breithauptite (nickel monoantimonide), (10-10) face, 6.9 Å slab
functional: DFT (PBE)
work function: 4.62 eV

Sr2HfSnO6 [I4/m], Sb incorporated on the Sn sublattice, 1 of 4 replaced
functional: DFT (PBEsol)
remark: doubtful
net spin moment of the cell: 0.109 μB
largest spin moment on one atom: 0.059 μB